DFT results

[SOGGA] B2 Se6 Sn1 Ti1 (space group R-3, #148): C44 = 21.49 GPa, polycrystalline Poisson's ratio ν (Hill average) = 0.307, polycrystalline P-wave velocity = 3.997 km s⁻¹, polycrystalline transverse sound velocity = 2.110 km s⁻¹, elastic-constant Debye temperature TD = 249.3 K
[LDA] Pb1 Se5 Sn4 (space group I4/m, #87), at p = 4 GPa: volume per atom = 24.5 A^3/atom
[r2SCAN] Ga2 Mn1 (space group P6/mmm, #191) (remark: doubtful): c-axis lattice parameter = 3.007 Å
[PET-OMAD-S (machine-learned potential)] ordered Sc0.75In0.25N (space group Pmmm, #47): Hill-averaged shear modulus GH = 129.5 GPa, isotropic Young's modulus in the Voigt–Reuss–Hill (VRH) scheme = 318.3 GPa, polycrystalline Poisson's ratio ν (Hill average) = 0.229, polycrystalline P-wave velocity = 8.173 km s⁻¹, polycrystalline transverse sound velocity = 4.845 km s⁻¹, elastic-constant Debye temperature TD = 707.6 K
[HSEsol] La2PtSi3 (space group C2): computed bandgap energy = 0.00 eV
[HSE06] Ge1 Ru5 (space group P-3m1, #164): volume per atom = 13.6 A^3/atom
[HSE06] MgSiO3 post-perovskite, [010], [100] shear strain component = +1.12%: lowest ω_opt(Γ) (< 0 if imaginary) = 200.4 1/cm
[LDA] VWRhAg (space group Pmmm): volume per atom = 14.1 A^3/atom
[r2SCAN] C1 Nb1 W1 (space group P-3m1, #164): basal-plane ρe-ph at 300 K = 17.04 μΩ cm, phonon resistivity ρph parallel to c at T = 300 K = 15.51 μΩ cm, EPC constant λ = 0.441, electron mean free path at 300 K = 7.131 nm
[PET-OMat-S (machine-learned potential)] ordered Ba0.5Sr0.5PtGaSn2 (space group Amm2, #38) (remark: without LO-TO splitting): ω_max(Γ) = 188 1/cm
[r2SCAN] Na2AuPO4 (space group I-42m): harmonic average of the effective mass of holes over crystal directions = 1.609 m_0
[PBEsol] La1 Zr3 (space group P-6m2, #187): volume per atom = 24.6 A^3/atom
[PBEsol] Be1 Na1 P1 (space group P-6m2, #187): lowest ω_opt(Γ) (< 0 if imaginary) = 147.8 1/cm, one-third of the trace of the high-frequency dielectric tensor = 7.127, mean long-wavelength refractive index = 2.670
[optB88-vdW] C1 Co2 Ru1 Sc1 (space group P4/mmm, #123), ε_biax = +2% in the (001) plane: volume per atom = 12.3 A^3/atom
[PBEsol] Al6 In1 N7 (space group R3m, #160) (remark: without LO-TO splitting): ω_max(Γ) = 857 1/cm
[r2SCAN] ordered Ga0.5Al0.5BP2 (space group Pm, #6): volume per atom = 15.9 A^3/atom
[r2SCAN+D3(BJ)-ATM+SOC] Ag1 Au1 Ca1 Mg1 Zn1 (space group C222_1, #20): density of states within about 0.4 eV of the Fermi energy = 0.418 states/eV per atom, excess enthalpy over a mechanical mixture of I-4m2 CaMgAu2Zn and I-4m2 CaMgAg2Zn = -3.711 meV per atom
[HSE06] Co1 In2 Sc3 (space group P4/mmm, #123), ε_biax = +2.4% in the (110) plane: volume per atom = 21.1 A^3/atom
[vdW-DF-C09] Mo2 Nb1 (space group P4/mmm, #123) (remark: doubtful): density of states within about 0.2 eV of the Fermi energy = 0.514 states/eV per atom
[PET-MAD-S 1.6 (machine-learned potential)] F9 Lu2 Sc1 (space group R-3, #148): polycrystalline transverse sound velocity = 2.726 km s⁻¹, elastic-constant Debye temperature TD = 383.8 K
[HSEsol] Cr2Ni (space group Fmmm), on the lattice of Nb2Ni: computed bandgap energy = 0.00 eV
[PBEsol] B3 ZnO: incompressibility = 147 GPa; vs expt.: ZnO (wurtzite, P63mc): bulk modulus = 142.4 GPa
[HSE06] F5 K1 Li1 O1 Rb1 Ti1 (space group Imm2, #44): formation energy from the elements = -3.18 eV atom⁻¹
[PET-OMat-S (machine-learned potential)] Hg1 Mg1 S3 Zn1 (space group Pmm2, #25): lowest ω_opt(Γ) (< 0 if imaginary) = 25.81 1/cm, mean phonon thermal conductivity κph at a temperature of 300 K = 2.607 W m⁻¹ K⁻¹, mean phonon thermal conductivity κph at 300 K, excluding phonon-isotope scattering = 2.680 W m⁻¹ K⁻¹